Simulation summary

polar orthorhombic (Pca21) Hf0.5Zr0.5O2 with Tm on 18.8% of the cation sites and compensating vacancies on 4.69% of the O sites, stress-free, one quasi-random Hf13Zr13Tm6O61 cell / r²SCAN+rVV10 (remark: the polar phase is strongly distorted) / average bond distance of Tm to its bonded neighbors 2.282 Å